Computed values

orthorhombic Hf4FeN2 (space group Cmcm), anion: N / r2SCAN / reaction energy for hydrolysis to NH3: -2.74 eV per H₂O